Computed values

r²SCAN+rVV10 on rev-vdW-DF2 geometries run on unmodified iridium (111), ordered monolayer of the sulfonic acid C4H10O3S (R-SO3H → RSO3* + ½ H2, R = butyl), 5.24 molecules per nm², 1 per cell (remark: this kind of calculation missed its lab check; such changes were mostly too negative) finished: overlayer-induced change in work function ΔW = -3.64 eV
r²SCAN+rVV10 on rev-vdW-DF2 geometries run on bare rutile TiO2(110), ordered monolayer of the thiol C11H24S (R-SH → RS* + H*, R = undecyl, H* on a surface anion), 2.61 molecules per nm², 1 per cell (remark: this kind of calculation missed its lab check; sensitive to the slab's thickness; such changes were mostly too negative) finished: work function change upon coating (vacuum level shift, no band bending) = -0.63 eV
optB88-vdW on rev-vdW-DF2 geometries run on clean rutile SnO₂(110), ordered monolayer of the phosphonic acid C2H7O3P (R-PO(OH)2 → RPO3H* + H*, R = ethyl, H* on a surface anion), 2.33 molecules per nm², 1 per cell (remark: this kind of calculation missed its lab check; sensitive to the slab's thickness; such changes were mostly too negative; protons moved, so the layer isn't quite the equation's product) finished: work function change upon coating (vacuum level shift, no band bending) = -1.38 eV
optB88-vdW on rev-vdW-DF2 geometries run on unmodified aluminum (111), ordered monolayer of the carboxylic acid C13H26O2 (R-COOH → RCOO* + ½ H2, R = dodecyl), 3.63 molecules per nm², 1 per cell (remark: this kind of calculation missed its lab check; such changes were mostly too negative; noisy by about 0.05 eV; a thicker slab binds a little more weakly) finished: overlayer-induced change in work function ΔW = -1.45 eV